Calculated properties

1. LuZrCN in P4/mmm, (110) surface plane: r²SCAN work function Φ 3.46 eV